According to PBE+D3, a (11-20) slab of trigonal ordered Ga0.5Al0.5N (P3m1) (9.4 Å film) has an E_vac − E_CBM of 3.5 eV.
At the PBEsol level, rhombohedral ordered Mg0.125Hg0.375Zn0.5S (R3m) shows a ΔE_f of -0.6 eV atom⁻¹.
According to MACE-MPA-0 (machine-learned potential), monoclinic Al3N3PY (Cm) has a polycrystalline transverse sound velocity of 4.132 km/s and a Debye temperature Θ_D from the average sound velocity of 568.9 K.
At the PBEsol level, a (10-10) slab of hexagonal GeHfMn (P-62m) (11.3 Å film) shows a density of states within about 0.2 eV of the Fermi energy of 0.867 states/eV per atom, a spin polarisation of the electronic states near the Fermi level of -32.07 % and a highest spin moment of any atom of 2.743 μ_B.
At the r2SCAN level, a (0 1 0) slab of monoclinic GeMoSi5W2 (Cm) (9.1 Å film) (remark: doubtful: it includes the strain energy of another functional's geometry) shows a γ_surf of 2.2 J m-2.
At the PBEsol level, a (0 0 1) slab of orthorhombic Ag2Au3 (Immm) (21.5 Å film) shows a γ_surf of 1.2 J m-2.
According to PBEsol, the (100) surface of Si2CN4 (Aea2) (13.8 Å film) has an IP of 6.6 eV.
According to PBE, the neutral V_Sc defect (site 2 of 2) in rhombohedral GaO6Sc3 (R-3) (40-atom cell) has a calculated largest energy gap near the Fermi level of 3.853 eV and a calculated ε(lowest unoccupied) − ε(highest occupied) of 0.000 eV.
According to optB88-vdW, a (11-20) slab of hexagonal CGeSi2 (P63mc) (6.9 Å film) has an IP of 4.5 eV.
According to r2SCAN, a (0001) slab of rhombohedral N2Zr3 (R-3c) (7.8 Å film) has an E_vac − E_F of 4.5 eV.
According to PBEsol, Al substituting for Zn in CdZnTe2 (P3m1) (under +1.5% of biaxial strain in the (0001) plane, 1 in 9) has a lattice constant a of 4.476 angstrom, a c lattice constant of 7.278 angstrom, a mean distance between the dopant and its 4 nearest neighbours of 2.705 angstrom and a relative change in volume per atom of 0.102 %.
According to rev-vdW-DF2, rucklidgeite (Bi2PbTe4) (R-3m) has a cell volume per atom of 35 Å^3/atom.
According to PBEsol, HgFeAl4S8 (F-43m) has a lattice constant a of 10.11 angstrom.
According to r2SCAN+D4, a 2D form of rhombohedral Br3Sb (R-3) (1 layer) has an E_vac − E_CBM of 3.8 eV.
According to LDA, NbWS3Te (P3m1) (remark: doubtful) has a density of states within about 0.4 eV of the Fermi energy of 0.487 states/eV per atom.
According to PBEsol, a (0 1 0) slab of orthorhombic Ge2PdPt (Pmc21) (18.5 Å film) has a density of states within about 0.2 eV of the Fermi energy of 0.442 states/eV per atom.